First-principles data

1. aminated monoclinic HfO2(001), with 3.8 bridging NH2 and 3.8 bridging OH per nm², surface Hf atom (bonded to 5 O and N, and to O of the adsorbate; 1.2 Å below the adsorbate-free surface's top heavy atom) beside reacted CoCp(CO)2 (turned into C7H7CoNO2 (with NH2 from the slab, on Hf)), coverage 0.95 per nm²: r2SCAN ΔSCF on r2SCAN+rVV10 geometries (remark: its lab check passed, but had no case like this; the surface is metastable, as it has a lower form; its calibration, in a metal, may not carry over; other products may be lower; less sure, as electrons probably drifted into a level that the hole pulls down; less sure for a transition metal in a compound) Hf 4f7/2 core ionization energy (relative to the vacuum level of the surface with no adsorbate, calibrated using one experimental peak) 20.66 eV